DFT results

DFT-r2SCAN predicts that an As(Ga)3 dangling-bond defect near the GaAs(110)/HfO₂ interface (1.1-Å depth in GaAs relative to interface 2, where the lower (110) face of GaAs meets HfO₂) (remark: one site in one model; one charge is only metastable; the same calculation in HSE06 failed its lab check on Si and SiC) has a transition level above valence band of GaAs (+1/0) of -0.87 eV and a transition level above valence band of GaAs (0/-1) of -0.07 eV.

DFT-HSE06 predicts that a Ga dangling bond (backed by two As and one O) near the interface of Al2O3 on Ga-terminated GaAs(001) (0.7 Å into the GaAs from interface 1, the upper cation-terminated (001) face of GaAs against Al2O3) (remark: one site in one model; this method failed its lab check on Si and SiC) has a transition level above valence band of GaAs (+1/-1) of 1.13 eV, a transition level below conduction band of GaAs (+1/-1) of 0.12 eV, a transition level above valence band of amorphous Al2O3 (+1/-1) of 3.89 eV and a transition level below conduction band of amorphous Al2O3 (+1/-1) of 1.55 eV.